DFT results

At the DFT-r2SCAN level, CaNiOTe (P21/m) shows a m_e* along a of 0.76 mₑ and an electron effective mass along b of 0.91 mₑ.
At the r2SCAN shifted to the HSE06 gap level, Sr(BrO3)2·H2O (C2/c) shows a b-axis refractive index at 589 nm of 1.75, a real part of the refractive index at 589 nm with the electric field 23° off the a axis of 1.76 and a RI at 589 nm (66° from the c axis) of 1.88.
According to r2SCAN+rVV10, C12H18ClNO2 (P21) has an energy separation ΔE to the next valence band of 0.00 eV.
According to r2SCAN+U, SrCrTi(PO4)3 (R3c) has a number of 3d electrons per chromium atom in filled states of 4.0, a Cr 3d-band center vs. VBM (occupied states) of -2.08 eV, a number of 3d electrons per titanium atom in filled states of 1.9, a Ti 3d-band center vs. VBM (occupied states) of -4.65 eV, a number of 3p electrons per phosphorus atom in filled states of 1.0 and a P 3p-band center vs. VBM (occupied states) of -5.71 eV.
According to DFT-r2SCAN, LaCo2Si4 (Pnma) has an imaginary dielectric function ε_2 (interband only) at 0.5 eV of 30, an imaginary dielectric function ε_2 (interband only) at 0.75 eV of 23, an imaginary dielectric function ε_2 (interband only) at 1 eV of 22, an imaginary dielectric function ε_2 (interband only) at 1.25 eV of 23, an imaginary dielectric function ε_2 (interband only) at 1.5 eV of 22 and an imaginary dielectric function ε_2 (interband only) at 2 eV of 24.
According to DFT-r2SCAN, LaMg6In2 (P4/mmm) has a Drude plasma energy ħΩ_p of 4.54 eV, an RMS Fermi velocity of 7.43 ×10⁵ m/s, a resistivity–mean free path product (ρλ) of 19.0 ×10⁻¹⁶ Ω m², a minimum unscreened plasma frequency of 4.54 eV, an ω_p,max of 4.55 eV and a ρλ product along the best axis of 18.8 ×10⁻¹⁶ Ω m².
According to DFT-r2SCAN, HfAu5 (Cmmm) has a width of the hyperbolic frequency range of 0.00 eV and a mean imaginary part of the interband dielectric function from 800 to 2500 nm of 32.
At the DFT-r2SCAN level, SrScMgPt2 (I-4m2) shows a resistivity–mean free path product along the worst axis of 25.5 ×10⁻¹⁶ Ω m².
At the r2SCAN+rVV10 level, Ba6SbTe2I3 (C2/m) shows a number of 5s electrons per tellurium atom in filled states of 1.8, a band center ε_5s − E_F of occupied Te states of -11.80 eV, a number of 5p electrons per tellurium atom in filled states of 5.4, a band center ε_5p − E_F of occupied Te states of -3.56 eV, a number of 5p electrons per iodine atom in filled states of 5.7 and a band center ε_5p − E_F of occupied I states of -5.53 eV.
At the DFT-r2SCAN level, Zr4FeZn (P4/mcc) shows a mean Zr Bader volume of 19.3 Å3, a mean Fe Bader volume of 19.8 Å3 and a mean Zn Bader volume of 20.7 Å3.
According to DFT-r2SCAN, pyrochlore Y2Zr2O7 has an energy separation ΔE to the next valence band of 0.00 eV.
According to DFT-r2SCAN, Hf3Zr3CoAl2 (P-62m) has an average on-site plus induced spin moment μ_s per Co of 0.45 μ_B.
According to DFT-r2SCAN, MnCo3Ge2 (P-3m1) has a mean Mn Bader volume of 10.0 Å3, a mean Co Bader volume of 11.4 Å3 and a mean Ge Bader volume of 13.2 Å3.
At the DFT-r2SCAN level, La2Au4SnSb (P-3m1) shows an EFG tensor eigenvalue V_zz for Sb of -22.3 ×10²¹ V/m², an EFG asymmetry parameter η at the Sb site of 0.00, an absolute value of eQV_zz/h at the antimony nucleus of 293 MHz and a highest ν_NQR(Sb) of 87.8 MHz.
At the r2SCAN+rVV10 level, Ag3Pt3Te8 (R-3m) shows a density of states at the Fermi level with spin-orbit coupling of 0.59 per eV per atom.
According to DFT-r2SCAN, SrMg2Pt2 (I4/mmm) has an unscreened plasma energy of the conduction electrons of 5.20 eV, a smallest principal value of unscreened ħω_p of 4.18 eV, an energy of the lowest-lying plasmon of 7.04 eV, an α_s (opaque sample) of 42 %, a T_lum (film thickness 10 nm) of 30 % and a width of the hyperbolic frequency range of 0.00 eV.